Computed values

Calculations on neutral Sn_Bi in Sr₃PdSn₃Bi₂ (space group P31m, #157) (calculated in a cell of 27 atoms) with DFT (LDA) yield a density of states within about 0.4 eV of the Fermi level of 0.463 states/eV per atom.
Calculations on the (112̄0) ScS surface (space group P6₃/mmc, #194) (thickness t = 7.2 Å) with DFT-HSE06 yield a density of states within about 0.4 eV of the Fermi level of 0.481 states/eV per atom.
With r²SCAN+rVV10, we obtain for a 2D slab of Zr₂SSe₃ (space group Pmn2₁, #31) (4-layer) (remark: doubtful) an ionization potential of 5.82 eV.
Calculations on the (101̄1) Sr₄S₃ surface (space group R3̄m, #166) (thickness t = 10.9 Å) with DFT-HSE06 yield a calculated band gap of 0.00 eV.
Calculations on the (101) Ag₂HgI₄ surface (space group I4̄2m, #121) (thickness t = 5.7 Å) with r²SCAN+SOC (remark: doubtful: it includes the strain energy of another functional's geometry) yield a surface energy of 0.10 J/m².
With DFT-PBEsol, we obtain for CdHgZn₈S₂Te₈ (space group Cm, #8) an energy of formation of -0.38 eV per atom.
Calculations on the (010) MgCdHgTe₃ surface (space group Cm, #8) (thickness t = 6.9 Å) with DFT-PBEsol yield an ionization potential of 5.28 eV.
Calculations on neutral V_C (next to 1 Ta and 5 Ti) in Ti₅Ta₃C₄ (space group Cm, #8) (calculated in a cell of 24 atoms) with DFT-HSE06 yield a density of states within about 0.4 eV of the Fermi level of 0.500 states/eV per atom.
Calculations on Co_Rh in KRhTe₂ (space group P3̄m1, #164) (substitution level 1/9) with optB88-vdW yield a calculated widest gap near the Fermi level of 0.433 eV and a calculated gap between filled and empty levels of 0.433 eV.
With DFT-r2SCAN, we obtain for a neutral Ru vacancy (site 3 of 4) in TaNbRu4Co2 (space group Pmm2) (32-atom cell) a mean outward shift of the defect site's first shell of neighbours of -0.024 Å and a largest shift of a host atom of 0.087 Å.
Calculations on Ti₄FeRh (space group P4/mmm, #123) with DFT-PBEsol yield a volume of 14.2 Å³ per atom.
With DFT-PBEsol, we obtain for Ni₅InSn₂ (space group Cmmm, #65) a volume of 13.8 Å³ per atom.
Calculations on Zn_In (site 2 of 5) in Sr₂MgIn₇ (space group P4̄m2, #115) (substitution level 1/28) with DFT-r2SCAN yield a density of states within about 0.4 eV of the Fermi level of 0.265 states/eV per atom.
Calculations on a 2D slab of W₂S₃Se (space group Pc, #7) (1L) with DFT (LDA) (remark: doubtful) yield an ionization potential of 5.40 eV.
Calculations on the (100) NbW₄Mo surface (space group C2/m, #12) (thickness t = 7.8 Å) with SG4 yield a density of states within about 0.2 eV of the Fermi level of 0.833 states/eV per atom.
Calculations on the (001) Sr₄RhPt surface (space group C2/c, #15) (thickness t = 8.3 Å) with DFT-PBEsol yield a calculated band gap of 0.00 eV.
Calculations on neutral V_Hf in Ba₂HfMoO₆ (space group Fm3̄m, #225) (calculated in a cell of 40 atoms) with DFT-HSE06 (remark: doubtful) yield a net spin moment of the cell of 2 μB and a largest spin moment on one atom of 0.815 μB.
With vdW-DF2, we obtain for the (100) surface of MnAuZn2 (space group I-4m2) (8.0 Å film) a work function of 4.13 eV.
Calculations on the (100) YFeF₆ surface (space group C2/m, #12) (thickness t = 10.5 Å) with PBEsol+DMFT yield a calculated band gap of 5.21 eV.
Calculations on the (311) Mg₃Ga surface (space group Pm3̄m, #221) (thickness t = 11.7 Å) with v2-sregTM yield a work function of 3.70 eV.
Calculations on a neutral Al-on-Ru antisite in LaRuPd2Al4 (space group R-3m) (32-atom cell, from the pure elements) with optB88-vdW (remark: doubtful: it includes the strain energy of another functional's geometry) yield a defect formation energy of 1.84 eV.
With BEEF-vdW, we obtain for neutral V_Ta in ZrTi₂TaGe₂ (space group P4mm, #99) (calculated in a cell of 24 atoms) a density of states within about 0.4 eV of the Fermi level of 0.822 states/eV per atom.
With WC, we obtain for ZrPt4Hg4 (space group I4/mmm) a density of states within about 0.4 eV of the Fermi level of 0.625 states/eV per atom.
With DFT-HSE06, we obtain for CsICl6 (space group R-3m) a lattice constant a of 10.33 Å, a lattice constant c of 9.099 Å, a density of 2.800 g/cm³, a mean distance to the nearest neighbour of 2.621 Å and a mean distance from Cs to its 12 nearest neighbours of 3.826 Å.
Calculations on the (110) surface of MgNbCo2 (space group Fm-3m) (6.3 Å film) with DFT-r2SCAN yield a work function of 4.36 eV.
Calculations on the (100) Ga₂AlNP₂ surface (space group I4̄m2, #119) (thickness t = 3.6 Å) with DFT-r2SCAN yield an ionization potential of 5.48 eV.
Calculations on Y3PtAl3Si2 (space group P-62m) with PET-OMAD-S (machine-learned potential) yield a volume of 18.9 Å³ per atom.
Calculations on La3CoAl3Sn2 (space group P-62m) with MACE-MPA-0 (machine-learned potential) yield an elastic constant C44 of 57.17 GPa, a Poisson's ratio (Hill average) of 0.265, a longitudinal speed of sound in a polycrystal of 4.135 km/s, a transverse speed of sound in a polycrystal of 2.340 km/s and an elastic Debye temperature of 267.6 K.
With DFT-HSE06, we obtain for the (112̄0) Hf₃RhS₆ surface (space group R3̄, #148) (thickness t = 12.1 Å) a density of states within about 0.2 eV of the Fermi level of 0.204 states/eV per atom.
Calculations on Ta_Zn in sphalerite (ZnS) (substitution level 1/27) with r²SCAN+D3(BJ)-ATM (remark: doubtful) yield a substitution energy of 3.42 eV.
With DFT-HSE06, we obtain for Mg2Cd2TeSe3 (space group C2) a calculated band gap of 2.34 eV.
Calculations on Sc₄HfAl₂ (space group R3̄m, #166) with DFT-r2SCAN yield a lattice constant a of 4.861 Å, a lattice constant c of 21.97 Å, a density of 4.568 g/cm³, a mean distance to the nearest neighbour of 2.880 Å and a shortest distance between two atoms of 2.820 Å.